Calculated properties

Q: What does RPBE ΔSCF on r2SCAN+rVV10 geometries give for a surface Co atom (bonded to 9 Co, and to Cl of the adsorbate; 0.1 Å above the adsorbate-free surface's top heavy atom; one of 6 alike) beside the adsorbed product of the step TiCl3* → TiCl2* + Cl* (earlier: TiCl4 dissociates at its bond to Cl) on adsorbate-free Co(0001) (coverage 1.19 × 10¹⁴ cm⁻²) (remark: its lab check passed, but had no case like this; the product may have lower forms; about the mean of a spin-split line)?
A: The ΔBE(Co 2p3/2) vs. the substrate peak is -0.19 eV.